Relaxed structures from a DFT study of interstitial H near the interface of amorphous Al2O3 on monolayer WSe2

They can include metastable forms and reference structures, such as a clean host or a free molecule. Learned potentials proposed many of the starting structures, and made any amorphous part.

A periodic cell (Al128H17O200Se64W32, charge +1), relaxed in HSE06+D3(BJ):
441
Lattice="13.1978 11.4296 0 -13.1978 11.4296 0 0 0 19.3007" pbc="T T T"
Se 0.682 0.923 1.637
Se 2.318 3.775 1.609
Se -5.904 6.624 1.604
Se 0.66 6.637 1.624
Se 3.98 6.616 1.571
Se 7.294 6.623 1.59
Se -10.877 9.499 1.587
Se -7.567 9.499 1.574
Se -4.259 9.502 1.604
Se -0.979 9.511 1.617
Se 2.319 9.5 1.58
Se 5.633 9.504 1.567
Se 8.941 9.509 1.596
Se 0.688 12.347 1.64
Se -9.222 12.358 1.595
Se -5.91 12.363 1.604
Se -2.615 12.366 1.641
Se 3.979 12.362 1.595
Se 7.291 12.372 1.606
Se 10.583 12.373 1.645
Se -7.564 15.2 1.607
Se -4.269 15.212 1.646
Se 2.324 15.205 1.612
Se 5.636 15.205 1.616
Se 3.984 18.047 1.582
Se 0.67 18.066 1.626
Se -0.973 20.945 1.616
Se -4.271 3.797 1.659
Se -0.989 3.817 1.69
Se -2.622 6.657 1.656
Se -0.981 15.239 1.678
Se -2.609 18.084 1.669
W 2.339 5.682 3.249
W 5.631 5.686 3.244
W -9.217 8.532 3.22
W -5.926 8.542 3.236
W 3.981 8.531 3.209
W 7.275 8.54 3.225
W -7.57 11.403 3.242
W 5.631 11.405 3.239
W -2.631 2.838 3.314
W 0.686 2.835 3.292
W -4.274 5.698 3.299
W -0.978 5.71 3.314
W -2.621 8.561 3.284
W 0.681 8.556 3.255
W -10.857 11.4 3.256
W -4.279 11.401 3.268
W -0.964 11.402 3.286
W 2.347 11.395 3.255
W 8.92 11.402 3.267
W 12.234 11.405 3.287
W -9.224 14.258 3.259
W -5.922 14.256 3.276
W -2.628 14.265 3.306
W 0.69 14.263 3.29
W 3.976 14.258 3.265
W 7.277 14.26 3.286
W -4.279 17.118 3.286
W -0.966 17.128 3.311
W 2.342 17.111 3.256
W 5.631 17.117 3.258
W -2.621 19.999 3.277
W 0.68 19.984 3.258
Se 0.702 0.921 4.922
Se 2.343 3.791 4.929
Se 3.988 6.643 4.885
Se -5.938 6.661 4.918
Se 0.709 6.654 4.909
Se 7.26 6.657 4.905
Se -10.841 9.483 4.884
Se -7.587 9.491 4.875
Se -4.301 9.49 4.902
Se -0.957 9.501 4.93
Se 2.362 9.476 4.88
Se 5.612 9.486 4.864
Se 8.895 9.487 4.895
Se -5.935 12.345 4.917
Se -2.632 12.343 4.935
Se 0.706 12.347 4.915
Se 3.992 12.347 4.909
Se 7.265 12.344 4.919
Se 10.566 12.339 4.939
Se -9.209 12.351 4.909
Se -7.578 15.218 4.913
Se -4.289 15.212 4.947
Se 2.343 15.218 4.933
Se 5.619 15.217 4.924
Se -2.632 18.095 4.938
Se 0.709 18.08 4.91
Se 3.986 18.073 4.896
Se -0.961 20.932 4.929
Se -4.289 3.787 4.957
Se -0.964 3.79 4.959
Se -2.63 6.67 4.954
Se -0.962 15.212 4.957
H 1.39 7.345 7.076
H -11.407 10.868 7.119
H 1.657 11.107 7.051
H 1.342 18.749 7.059
H -3.627 6.231 7.438
H -3.636 17.589 7.39
H 7.422 8.479 7.742
O 12.345 11.948 7.731
O -0.863 12.026 7.692
H -5.753 8.493 7.762
O -6.24 9.327 7.827
O 6.941 9.317 7.799
O 9.688 10.19 7.813
O -3.488 10.288 7.792
O 1.447 10.537 7.795
O -3.72 5.42 7.938
O -11.703 10.405 7.904
O 1.392 13.686 7.927
O -3.75 16.814 7.94
O 1.394 2.17 7.993
O 1.325 7.545 8.022
O 1.302 18.918 8.012
O -6.32 6.095 8.146
O 6.83 6.074 8.144
Al 10.625 11.735 8.053
Al -2.581 11.859 8.075
O 4.228 18.891 8.135
O 4.193 7.457 8.154
O 9.126 12.513 8.226
O -4.125 12.563 8.244
O -1.501 3.241 8.336
O -6.611 11.846 8.342
O 6.625 11.861 8.306
O -6.145 14.789 8.341
O 7.11 14.795 8.302
O -1.166 6.022 8.385
O -1.066 8.974 8.403
Al 8.015 10.838 8.394
Al -5.176 10.877 8.393
O -8.947 13.287 8.441
O 4.297 13.357 8.37
O -1.578 14.618 8.377
O -1.19 17.376 8.393
O -1.086 20.325 8.406
Al -0.242 2.125 8.473
O 4.345 4.663 8.522
Al -7.878 8.888 8.528
Al 5.293 8.899 8.484
Al -0.231 13.599 8.471
O 4.416 16.13 8.52
O 4.229 10.296 8.566
Al -0.216 10.577 8.601
Al -0.19 21.907 8.619
O -8.989 10.228 8.688
Al -7.852 14.654 8.676
Al 5.411 14.701 8.669
Al -2.257 4.73 8.825
Al -5.234 4.941 8.805
Al -0.326 7.398 8.776
Al -5.264 16.359 8.796
Al -0.344 18.748 8.78
Al 5.323 6.232 8.886
Al -2.311 16.121 8.867
Al 5.382 17.704 8.908
Al -8.163 11.776 9.037
Al 5.057 11.833 8.961
Al 2.731 18.675 9.04
Al 2.71 7.319 9.103
Al 10.543 9.369 9.11
Al -2.638 9.469 9.093
Al 2.624 13.447 9.052
Al 8.306 13.746 9.084
Al -10.605 13.353 9.151
Al -4.959 13.747 9.15
Al 2.438 10.316 9.3
O -3.844 3.685 9.531
Al -10.757 10.176 9.471
O -3.89 15.105 9.581
O 11.328 10.956 9.674
O -1.853 11.059 9.663
O 5.921 7.989 9.822
O -7.262 7.963 9.854
O -3.451 8.21 9.897
O 2.324 17.195 9.882
O 2.365 5.868 10.028
O 0.724 10.128 10.03
O 2.724 11.913 9.991
O -3.479 19.6 9.997
O 8.313 10.433 10.132
O -4.839 10.473 10.126
O -10.513 11.824 10.084
O 0.69 21.461 10.089
Al 3.602 4.53 10.204
O 2.866 8.748 10.157
O -0.044 13.172 10.244
Al 3.644 15.982 10.182
O -0.111 1.707 10.271
O 2.825 19.959 10.268
O 2.506 14.575 10.439
O 2.428 3.142 10.483
O 0.175 7.436 10.51
O -7.942 14.736 10.496
O 5.32 14.777 10.5
O 0.118 18.794 10.518
O -5.575 4.986 10.647
O 7.774 13.148 10.618
O -5.564 16.459 10.636
O 4.92 17.294 10.65
O -2.558 5.508 10.673
O 4.933 5.788 10.653
O 5.104 12.065 10.704
O -5.501 13.149 10.68
O -2.59 16.92 10.713
O -8.112 11.955 10.777
Al -4.674 8.959 11.146
Al 11.918 12.049 11.113
Al 1.041 17.373 11.133
Al -3.944 4.414 11.228
O 0.051 4.462 11.239
Al 1.011 5.987 11.227
Al 8.51 8.956 11.214
Al -1.26 12.172 11.161
Al -2.52 7.274 11.279
Al -3.985 15.845 11.297
O 0.082 15.882 11.316
Al -0.019 9.236 11.376
Al 8.552 11.675 11.44
Al -2.597 18.646 11.396
Al -0.05 20.551 11.422
Al 0.828 2.805 11.479
Al -7.445 7.641 11.535
Al 5.762 7.686 11.48
Al -4.66 11.695 11.473
Al 6.183 13.23 11.494
Al 0.931 14.185 11.519
Al -7.069 16.064 11.463
Al 3.533 12.094 11.639
O 10.239 12.36 11.633
Al -7.098 13.165 11.586
Al 6.046 16.152 11.558
O -1.742 8.879 11.68
Al -9.683 11.847 11.726
O -2.979 12.368 11.665
O -1.762 20.22 11.788
Al 2.986 8.877 11.916
O -4.111 7.455 12.001
O -6.297 8.902 12.041
O 6.868 8.912 12.118
O -4.203 18.881 12.13
Al 2.879 19.736 12.085
O -2.713 3.459 12.153
Al -1.477 4.774 12.15
O -2.779 14.914 12.231
Al -1.477 16.138 12.2
O -0.581 10.845 12.254
O -0.615 22.221 12.253
O 4.237 7.766 12.389
O -9.622 10.145 12.404
O 3.654 10.439 12.432
O 1.336 8.89 12.529
O -4.117 10.088 12.491
O 9.109 10.108 12.478
O 7.058 11.886 12.524
O 1.858 12.484 12.51
O 2.119 17.773 12.462
O -6.721 6.304 12.63
O 6.3 6.295 12.604
O -1.509 6.525 12.627
O -6.152 11.824 12.583
O -11.31 12.202 12.621
O -6.737 14.696 12.636
O 6.614 14.694 12.611
O 1.23 20.224 12.622
O -0.541 1.832 12.717
O 1.867 6.058 12.726
O -8.77 7.699 12.703
O -0.654 13.282 12.657
O -1.603 17.865 12.73
O -8.948 13.19 12.819
O 4.294 13.321 12.793
O 1.822 14.932 13.049
O 4.525 16.162 12.999
O 4.145 4.646 13.115
O -4.424 5.066 13.102
Al -2.364 10.033 13.062
Al 10.811 9.973 13.124
O 1.562 3.272 13.199
Al -5.073 6.704 13.163
Al -2.658 13.341 13.24
Al 10.507 13.325 13.178
O -4.594 16.524 13.15
Al 4.646 6.32 13.347
Al -5.264 18.152 13.259
Al -12.839 11.728 13.484
Al 0.317 11.955 13.469
Al -5.869 9.601 13.635
Al 2.412 4.739 13.691
Al 2.681 16.544 13.698
O -0.891 4.404 13.784
Al 7.237 9.615 13.753
O -4.523 13.636 13.761
O 8.755 13.628 13.79
Al 7.927 15.176 13.835
O -0.953 15.714 13.846
Al 5.08 17.808 13.836
Al -10.514 13.167 13.944
Al 2.748 13.387 13.901
Al -8.058 14.524 13.92
Al 5.194 14.616 13.876
O 10.844 11.548 14.033
Al -9.267 10.175 14.116
O -2.417 11.539 14.053
Al 7.504 12.418 14.111
Al -5.19 15.228 14.143
Al -0.12 2.877 14.185
Al 4.009 10.414 14.179
Al -5.689 12.401 14.163
Al -1.345 7.137 14.252
Al 1.237 8.999 14.285
O -5.308 7.977 14.36
O -2.183 8.739 14.369
Al 0.522 15.002 14.366
Al -1.485 18.46 14.355
O -2.286 20.094 14.447
Al 1.133 20.276 14.36
O 7.641 7.96 14.514
O -7.619 9.835 14.628
O 5.645 10.024 14.651
O 0.531 10.573 14.671
O -1.975 2.394 14.813
O 2.947 9.093 14.804
O -5.291 10.821 14.794
O 8.006 10.893 14.757
O 0.979 13.313 14.83
O 6.571 15.774 14.804
O 3.631 17.564 14.836
O 0.433 21.838 14.752
O 0.932 1.602 14.894
O 0.273 7.651 14.909
O -9.857 11.683 14.897
O 3.346 11.894 14.882
O -7.082 13.172 14.938
O 6.165 13.278 14.878
O -9.606 14.403 14.948
O 3.682 14.624 14.936
O -6.785 15.684 14.862
O 2.847 20.369 14.875
O 4.628 6.628 14.992
O -2.274 13.768 15.001
O 1.44 16.366 15.018
O 0.12 18.986 15.015
Al -1.937 4.206 15.257
Al -1.96 15.468 15.312
O -2.078 6.028 15.424
O 2.25 5.196 15.464
O -7.305 6.87 15.524
O -2.239 17.284 15.483
Al -2.559 12.092 15.746
Al 10.77 12.091 15.731
O -4.045 15.556 15.762
O -3.653 4.185 15.922
H 5.295 7.67 15.85
O -0.286 3.638 16.021
Al -5.579 7.608 16.107
Al -2.584 8.964 16.125
O -0.371 15.043 16.219
Al -2.638 20.381 16.203
Al 3.646 6.044 16.254
Al 7.588 7.844 16.365
Al -7.412 10.071 16.397
O -4.314 12.615 16.355
O 9.122 12.716 16.368
Al 4.416 17.792 16.368
O -3.745 7.728 16.53
Al 5.894 9.99 16.544
O -3.247 10.496 16.55
Al 0.236 10.595 16.501
O 10.051 10.552 16.492
Al -4.96 10.875 16.536
Al 8.349 11.037 16.523
O -0.915 11.976 16.496
Al 6.651 16.154 16.512
Al 0.941 4.748 16.635
O 5.747 8.158 16.589
Al 3.078 8.89 16.64
O 12.34 11.999 16.576
Al -6.794 16.12 16.55
Al -3.752 17.307 16.565
O -3.779 19.102 16.609
Al 0.213 21.978 16.581
Al 3.504 3.253 16.682
Al -3.469 5.963 16.677
Al 0.279 7.792 16.747
Al -10.179 8.835 16.692
Al -9.95 11.768 16.662
Al 3.258 11.896 16.661
Al -7.147 13.128 16.703
Al 6.09 13.212 16.654
Al 0.348 13.303 16.655
Al 3.636 14.868 16.694
Al 0.92 16.239 16.698
O -5.661 17.467 16.697
Al 0.492 1.859 16.76
O -5.981 9.179 16.833
Al 0.161 19.193 16.84
O -5.341 5.945 16.869
O -0.989 9.049 16.868
O 1.378 9.224 16.921
O 4.603 4.655 16.962
O 7.599 9.498 17.005
O -9.098 10.227 16.996
O 4.101 10.328 16.984
O 6.627 11.631 17.014
Al -4.346 14.232 16.971
Al 9.015 14.309 17.024
O 4.878 16.161 16.988
O -1.051 20.469 16.974
O 1.34 20.536 17.02
O -6.615 11.521 17.084
O 1.542 11.943 17.066
O 4.351 13.281 17.146
O 1.843 3.267 17.241
O 3.128 7.304 17.242
O -11.63 11.809 17.153
O -8.894 13.156 17.177
O 7.2 14.55 17.182
O -6.156 14.534 17.257
O 2.023 14.994 17.293
O 0.322 6.181 17.36
O 3.705 18.904 17.399
O 0.447 17.664 17.5
O -2.58 5.522 18.123
H -1.658 5.802 18.115
O -3.001 14.239 18.076
O -3.189 16.752 18.114
H -1.435 2.416 18.312
O -2.968 2.927 18.274
H -1.402 13.764 18.291
H -2.9 15.182 18.346
O -0.43 2.285 18.359
H -2.755 3.881 18.42
O -0.413 13.607 18.377
H -2.918 17.413 18.752
H -0.071 14.321 18.926
H -0.092 2.95 18.966

A periodic cell (Al128H17O200Se64W32, charge -1), relaxed in HSE06+D3(BJ):
441
Lattice="13.1978 11.4296 0 -13.1978 11.4296 0 0 0 19.3007" pbc="T T T"
Se 0.718 0.986 1.623
Se 2.349 3.844 1.595
Se -4.244 3.859 1.617
Se -5.881 6.692 1.57
Se -2.591 6.723 1.618
Se 0.695 6.707 1.605
Se 4.006 6.688 1.565
Se 7.318 6.692 1.579
Se -10.852 9.569 1.567
Se -7.543 9.572 1.551
Se -4.233 9.573 1.577
Se -0.948 9.58 1.595
Se 2.346 9.571 1.57
Se 5.655 9.571 1.554
Se 8.963 9.569 1.58
Se -9.196 12.43 1.582
Se -5.884 12.438 1.587
Se -2.59 12.435 1.624
Se 0.715 12.419 1.624
Se 4 12.43 1.58
Se 7.312 12.434 1.579
Se 10.608 12.43 1.617
Se -7.539 15.272 1.595
Se -4.247 15.295 1.635
Se 2.345 15.272 1.595
Se 5.656 15.27 1.588
Se 0.69 18.134 1.607
Se 4.003 18.114 1.558
Se -2.596 18.154 1.631
Se -0.951 21.006 1.596
Se -0.952 3.877 1.651
Se -0.956 15.309 1.661
W 2.363 5.749 3.239
W 5.657 5.755 3.235
W -9.192 8.599 3.197
W -5.9 8.608 3.207
W 0.707 8.623 3.239
W 4.005 8.604 3.202
W 7.296 8.61 3.213
W -10.828 11.463 3.243
W -7.543 11.472 3.224
W -4.252 11.469 3.247
W 2.369 11.466 3.244
W 5.654 11.475 3.222
W 8.944 11.47 3.243
W -9.197 14.329 3.25
W 4 14.328 3.246
W 2.365 17.177 3.237
W 5.656 17.184 3.228
W 0.706 20.053 3.239
W -2.603 2.903 3.275
W 0.715 2.902 3.272
W -4.246 5.763 3.259
W -0.95 5.773 3.281
W -2.594 8.625 3.254
W -0.939 11.471 3.267
W 12.258 11.47 3.264
W -5.897 14.328 3.263
W -2.605 14.334 3.286
W 0.714 14.332 3.277
W 7.303 14.327 3.252
W -4.249 17.196 3.275
W -0.954 17.204 3.289
W -2.596 20.057 3.262
Se 0.724 0.986 4.901
Se -4.259 3.854 4.919
Se -0.943 3.856 4.929
Se 2.365 3.857 4.917
Se -5.907 6.723 4.885
Se -2.606 6.731 4.92
Se 0.725 6.719 4.892
Se 4.011 6.713 4.875
Se 7.286 6.729 4.896
Se -10.813 9.544 4.869
Se 2.381 9.548 4.873
Se -7.558 9.555 4.851
Se -4.275 9.552 4.873
Se -0.938 9.567 4.907
Se 5.639 9.562 4.855
Se 8.921 9.559 4.877
Se -9.18 12.417 4.895
Se -5.906 12.413 4.9
Se -2.607 12.409 4.916
Se 0.725 12.416 4.905
Se 4.018 12.419 4.895
Se 7.292 12.418 4.895
Se 10.59 12.412 4.909
Se -7.551 15.287 4.904
Se -4.261 15.284 4.932
Se -0.942 15.286 4.937
Se 2.368 15.287 4.918
Se 5.651 15.286 4.896
Se 0.729 18.148 4.889
Se 4.014 18.139 4.871
Se -2.606 18.165 4.932
Se -0.936 21 4.909
H 1.412 18.896 7.046
H 1.434 7.511 7.086
H -11.514 11.177 7.139
H 1.72 11.188 7.207
H -3.652 6.242 7.455
H -3.645 17.661 7.454
O -0.854 12.003 7.709
O 12.323 12.013 7.702
H -5.77 8.476 7.759
H 7.423 8.45 7.777
O -6.242 9.321 7.801
O 6.948 9.293 7.801
O -3.483 10.247 7.791
O 9.698 10.248 7.799
O -11.732 10.537 7.822
O 1.392 2.214 7.921
O 1.49 10.53 7.869
O -3.739 16.844 7.942
O -3.741 5.431 7.954
O 1.349 7.601 8.044
O 1.414 13.609 7.951
O 1.336 19.016 8.002
O -6.329 6.109 8.149
Al -2.564 11.802 8.085
Al 10.613 11.801 8.089
O 4.216 18.904 8.128
O 6.863 6.095 8.153
O 4.228 7.481 8.172
O -4.092 12.54 8.217
O 9.094 12.553 8.215
O -6.584 11.848 8.318
O 6.583 11.822 8.277
O -6.128 14.79 8.309
O 7.078 14.803 8.33
O -1.176 17.442 8.349
O -1.524 3.257 8.358
O -1.169 6.019 8.357
O -1.05 8.958 8.373
Al 8.005 10.847 8.385
Al -5.168 10.853 8.383
O -8.92 13.339 8.39
O 4.287 13.334 8.43
O -1.506 14.672 8.364
O -1.064 20.384 8.373
Al -0.236 2.168 8.466
O 4.386 4.699 8.525
Al -7.891 8.907 8.502
Al -0.218 13.582 8.482
O 4.404 16.13 8.537
Al 5.324 8.906 8.55
O -8.978 10.282 8.598
Al -0.187 10.551 8.63
Al -0.206 21.984 8.607
O 4.22 10.264 8.662
Al -7.825 14.697 8.692
Al 5.384 14.694 8.723
Al -0.319 18.807 8.747
Al -5.257 4.949 8.83
Al -0.317 7.383 8.766
Al -2.271 16.164 8.839
Al -5.254 16.36 8.814
Al -2.275 4.75 8.851
Al 5.364 6.265 8.913
Al 5.362 17.703 8.9
Al -8.152 11.821 8.982
Al 5.052 11.811 9.016
Al 2.743 7.307 9.111
Al -2.62 9.421 9.078
Al 10.564 9.418 9.087
Al -10.595 13.425 9.078
Al 2.619 13.405 9.119
Al -4.936 13.74 9.097
Al 8.288 13.767 9.112
Al 2.73 18.729 9.069
Al 2.45 10.249 9.424
Al -10.752 10.266 9.357
O -3.881 15.104 9.526
O -3.876 3.708 9.553
O -1.841 11.003 9.668
O 11.347 11.005 9.662
O -7.274 7.996 9.833
O 2.311 5.811 9.895
O 5.955 7.993 9.879
O -3.431 8.185 9.911
O 2.332 17.239 9.881
O -3.442 19.619 9.931
O -10.496 11.89 10.009
O 0.731 21.494 10.028
O 0.722 10.052 10.067
O -4.84 10.442 10.114
O 8.289 10.445 10.105
O 2.713 11.875 10.066
O -0.051 1.712 10.227
Al 3.603 4.57 10.194
O -0.046 13.12 10.245
Al 3.622 15.999 10.21
O 2.892 20.095 10.21
O 2.886 8.644 10.282
O 2.47 3.154 10.437
O 2.468 14.59 10.448
O 0.122 7.393 10.509
O -7.915 14.764 10.508
O 5.269 14.791 10.538
O 0.175 18.812 10.472
O 4.908 5.863 10.646
O -5.453 13.123 10.628
O 7.736 13.139 10.614
O -5.611 5 10.67
O -2.559 5.495 10.672
O -8.115 12.033 10.725
O -5.603 16.398 10.652
O -2.571 16.906 10.659
O 4.924 17.32 10.653
O 5.1 12.028 10.756
Al -4.681 8.925 11.136
Al 11.936 12.144 11.149
Al 1.023 17.347 11.133
Al 1.01 5.942 11.153
Al 8.532 8.974 11.191
Al -1.245 12.111 11.176
Al -3.969 15.825 11.234
Al -3.98 4.432 11.265
O 0.056 4.428 11.286
Al -2.518 7.229 11.316
O 0.054 15.835 11.267
Al -2.527 18.65 11.312
Al -0.02 9.173 11.423
Al 8.575 11.676 11.448
Al 0.006 20.59 11.37
Al 0.89 2.749 11.529
Al -7.463 7.616 11.501
Al 5.762 7.643 11.546
Al -4.641 11.669 11.45
Al -7.038 13.195 11.515
Al 0.904 14.171 11.521
O 10.235 12.419 11.608
Al 6.183 13.196 11.551
Al -7.182 16.125 11.566
Al 6.014 16.14 11.604
O -1.747 8.822 11.738
Al -9.7 12.036 11.657
Al 3.533 11.982 11.714
O -2.966 12.312 11.659
O -1.68 20.203 11.714
O -4.137 7.42 11.996
O -6.312 8.886 12.028
O -4.125 18.876 12.033
Al 3.002 20.111 11.998
Al 2.992 8.61 12.086
O 6.895 8.913 12.129
O -2.774 3.483 12.189
Al -1.478 4.703 12.192
O -2.769 14.856 12.152
Al -1.479 16.1 12.178
O -0.587 22.235 12.232
O 9.238 10.134 12.345
O -0.578 10.79 12.275
O -9.613 10.363 12.404
O 2.015 6.202 12.513
O -4.139 10.052 12.493
O 3.607 10.311 12.489
O -6.147 11.823 12.536
O 7.068 11.876 12.533
O -11.369 12.448 12.521
O 2.005 17.564 12.508
O 1.324 20.269 12.545
O -0.66 1.831 12.633
O -6.78 6.327 12.647
O 6.451 6.298 12.617
O -8.835 7.769 12.621
O 1.297 8.832 12.595
O 1.848 12.396 12.557
O -0.667 13.222 12.648
O -6.607 14.65 12.605
O 6.591 14.683 12.642
O -1.547 6.448 12.686
O 4.404 7.731 12.668
O -1.551 17.842 12.667
O -8.937 13.292 12.795
O 4.276 13.281 12.822
O 4.519 4.706 12.997
Al 10.88 9.98 13.035
O 4.505 16.16 13.019
O 1.774 3.457 13.082
O -4.496 5.077 13.128
Al -2.386 9.965 13.093
O 1.778 14.836 13.079
O -4.47 16.476 13.106
Al -5.126 6.715 13.172
Al -2.612 13.306 13.224
Al 10.567 13.337 13.206
Al -5.103 18.113 13.176
Al 0.279 0.495 13.471
Al 0.306 11.901 13.501
Al -5.847 9.62 13.605
Al 2.629 5.11 13.743
O 8.722 13.593 13.75
Al 2.637 16.48 13.728
O -0.991 4.26 13.845
Al 5.041 6.328 13.808
Al 7.056 9.476 13.819
O -4.48 13.58 13.77
Al -5.275 15.132 13.843
O -0.986 15.652 13.824
Al 4.974 17.864 13.796
Al -10.492 13.394 13.882
Al 2.726 13.359 13.895
Al -8.022 14.582 13.888
Al 5.192 14.587 13.912
Al 7.945 15.155 13.914
O 10.827 11.496 14.019
Al -9.274 10.396 14.134
O -2.43 11.475 14.054
Al -5.719 12.394 14.126
Al 7.526 12.363 14.139
Al 3.889 10.343 14.244
Al -1.429 7.04 14.32
Al 1.145 8.936 14.333
Al -1.391 18.474 14.281
Al 1.176 20.391 14.278
Al 0.477 3.557 14.398
O 7.828 7.922 14.402
O -5.32 8.01 14.356
O -2.257 8.659 14.402
Al 0.479 14.949 14.383
O -2.216 20.097 14.357
O -7.648 9.968 14.61
O 5.486 9.804 14.749
O 0.463 10.516 14.74
O 7.88 10.752 14.707
O 0.483 21.966 14.685
O 0.904 1.852 14.844
O 3.6 6.207 14.799
O -10.327 9.104 14.829
O -5.296 10.845 14.784
O -6.663 15.643 14.801
O 3.557 17.59 14.834
O 3.642 3.212 14.94
O 2.821 9.056 14.896
O -9.913 11.896 14.854
O 3.272 11.882 14.887
O -7.105 13.177 14.886
O 6.135 13.168 14.907
O 0.884 13.254 14.857
O 3.646 14.625 14.945
O 6.526 15.688 14.854
O 0.21 19.066 14.928
O -2.254 2.289 14.988
O 0.169 7.615 14.983
O -2.213 13.707 14.982
O 1.395 16.308 15.036
O 1.403 4.914 15.062
Al -2.026 4.027 15.312
Al -1.984 15.453 15.314
O -7.373 6.957 15.422
O -2.175 5.896 15.461
O 5.946 6.609 15.473
O -2.06 17.339 15.47
Al 10.58 12.027 15.697
Al -2.611 12.051 15.73
O -3.876 4.122 15.861
O -3.746 15.585 15.913
Al -5.676 7.623 16.088
Al -2.667 8.921 16.147
Al -2.636 20.368 16.09
O -0.413 3.595 16.238
Al 7.639 7.547 16.154
O 8.831 12.556 16.28
O -0.389 15.018 16.257
Al 4.402 17.855 16.335
Al 4.331 6.581 16.368
Al -7.46 10.169 16.382
O -4.277 12.632 16.403
Al -6.682 16.292 16.433
O -3.826 7.673 16.545
O 9.864 10.448 16.495
O -3.323 10.453 16.548
Al 8.12 10.784 16.474
Al -5.003 10.916 16.537
O -1.023 11.89 16.546
O 12.2 11.916 16.511
O -3.726 19.081 16.516
Al 0.176 21.993 16.508
Al 0.214 1.83 16.629
Al -10.175 8.971 16.641
Al 0.171 10.545 16.567
Al -10.02 11.983 16.623
Al 0.162 13.238 16.635
Al 6.607 16.051 16.558
Al 3.593 3.543 16.704
Al 0.86 4.823 16.733
Al -3.607 5.889 16.655
Al 3.033 8.857 16.729
Al 5.582 9.788 16.653
Al 3.123 11.967 16.662
Al 6.029 13.045 16.675
Al -7.151 13.231 16.662
Al 3.634 14.918 16.71
Al 0.899 16.244 16.714
Al -3.487 17.309 16.683
Al 0.176 19.234 16.746
Al 0.173 7.782 16.809
O 7.247 9.137 16.816
O -6.062 9.217 16.814
O -5.478 5.942 16.862
H 2.71 7.049 16.947
O -1.072 9.045 16.907
O -9.16 10.414 16.942
Al 8.887 14.164 16.926
O -5.355 17.348 16.932
O -1.051 20.505 16.863
O 4.759 4.884 17.015
O 4.676 8.211 17.04
O 3.884 10.45 17.035
Al -4.319 14.274 16.992
O 4.857 16.229 16.991
O 1.334 20.596 16.98
O 1.325 9.146 17.082
O 6.482 11.408 17.072
O -6.638 11.605 17.063
O -11.729 11.935 17.059
O 1.414 11.962 17.098
O -8.903 13.335 17.131
O 4.294 13.295 17.146
O 7.094 14.435 17.232
O -6.117 14.597 17.172
O 3.755 19.052 17.331
O 2.009 3.659 17.372
O 2.086 15.164 17.398
O 0.211 6.222 17.496
O 0.358 17.701 17.451
O -3.059 2.769 18.144
O -2.774 5.386 18.122
H -1.861 5.693 18.151
O -3.094 14.289 18.246
O -2.638 16.879 18.164
H -1.72 17.166 18.175
H -1.496 2.293 18.305
H -2.879 3.725 18.319
H -1.546 13.765 18.336
O -0.5 2.133 18.375
O -0.551 13.576 18.387
H -2.861 15.235 18.403
H -0.143 2.863 18.892
H -0.173 14.299 18.899
